First-principles data

crystal	symmetry	case	functional	surface energy σ [J/m2]
TmAcSc$_2$O$_6$(211)	Pmc2$_1$, #26	-	r2SCAN	1.3
Ga$_2$Al$_3$BiSb$_3$As(010)	P1, #1	-	r2SCAN	0.7
Sr2Br3F13	P-1	(001) surface	r2SCAN	0.2
CsKSb	R-3m	(0001) surface	r²SCAN+rVV10	0.2
Pb$_3$Sb$_4$O$_9$(10$\bar{1}$0)	R3, #146	-	r2SCAN	0.2
CdZnS2	Pna21	(210) surface	r²SCAN+rVV10	0.6
cristobalite-type BPO$_4$(100)	-	different surface termination	r²SCAN+rVV10	2.4
cubic Lu$_2$O$_3$(111)	-	-	r2SCAN	1.2